Calculated properties

At the PET-MAD-S 1.6 (machine-learned potential) level, ordered In0.125Al0.875P in #160 shows a lowest optical phonon frequency at Γ (imaginary shown as negative) of 41.33 1/cm.

According to SevenNet-l3i5 (machine-learned potential), ordered Si0.5Ge2.5N4 in #166 has a lowest optical phonon frequency at Γ (imaginary shown as negative) of 126.8 1/cm.

According to PET-MAD-S 1.6 (machine-learned potential), PbSi3Ge4 in #156 has a lowest optical phonon frequency at Γ (imaginary shown as negative) of 33.76 1/cm.

According to LDA, LiCdPtSn in #216 has a lowest optical phonon frequency at Γ (imaginary shown as negative) of 120.2 1/cm.

At the PET-OMAD-S (machine-learned potential) level, SnScSbS4 in I-4m2 shows a lowest optical phonon frequency at Γ (imaginary shown as negative) of -63.30 1/cm.

At the MACE-MPA-0 (machine-learned potential) level, Li5AgO2S in #123 shows a lowest optical phonon frequency at Γ (imaginary shown as negative) of 108.5 1/cm.

According to PET-OMat-S+D3(BJ) (machine-learned potential), Ag2BiAsS4 in #12 has a lowest optical phonon frequency at Γ (imaginary shown as negative) of -146.9 1/cm.

At the SevenNet-0 (machine-learned potential) level, a sheet of MgCdCl4 shows a lowest optical phonon frequency at Γ (imaginary shown as negative) of 61.57 1/cm.